Simulation summary

an O vacancy with added N near the interface of amorphous HfO2 on amorphous In2O3, 1.0 Å into the amorphous HfO2 from interface 1 by hybrid DFT (HSE06) (remark: one site in one model; a lower structure may be missing; not checked against measurements) -> detachment energy of nitrogen as a free atom when the Fermi level lies at the conduction band edge of amorphous In$_{2}$O$_{3}$ 3.32 eV
an O vacancy with added N near the interface of amorphous SiO2 on amorphous InGaZnO4, 0.7 Å into the amorphous InGaZnO4 from interface 2 by DFT (r2SCAN) (remark: one site in one model; not checked against measurements) -> energy required to remove the N atom to a free neutral atom at fixed defect charge +1 5.16 eV, energy required to remove the N atom to a free neutral atom at fixed defect charge 0 5.00 eV